DFT results

r2SCAN meta-GGA predicts that Zr3Ba2Ra3O11 in P4mm has a mass density of 7.26 g/cc, a formation energy with respect to competing phases of 0 meV/atom and a cohesive energy of 6.37 eV/atom. r2SCAN meta-GGA gives Ni3Na2O6 in C2/m a mass density of 4.65 g/cc, a formation energy with respect to competing phases of -2 meV/atom and a cohesive energy of 4.33 eV/atom. DFT (PBE) predicts that Hf2NaN3 in P-3m1 has a magnetic moment of 0.0 μ_B/atom. r2SCAN meta-GGA gives alpha-PbF2 in Pnma an E_f of -2.5 eV/atom. Measurements on PbF2 (Pnma) find a formation enthalpy of -664 kJ/mol (orthorhombic). DFT (PBE) gives VCsO2S in Pbcm a mass density of 2.81 g/cc, a formation energy with respect to competing phases of -11 meV/atom and a cohesive energy of 5.03 eV/atom. r2SCAN meta-GGA predicts that AlCs2H3 in P6_3mc has an E_f of -0.2 eV/atom. r²SCAN+rVV10 predicts that Zn6Pt2Pd4Sr3 in I4/mmm has an E_f of -0.6 eV/atom. r²SCAN+D4 gives C8N4S8 in P-1 an average volume per atom of 20 Å³/atom.